Calculated properties

ZnTe0.375S0.625/ZnS0.5Se0.25Te0.25 heterojunction on ZnSe(001); HSE06 + SOC; ΔEc (second layer relative to the first layer) -0.018 eV; ΔEv (first layer relative to the second layer) 0.209 eV; calculated energy gap of the first layer 2.031 eV; calculated energy gap of the second layer 2.222 eV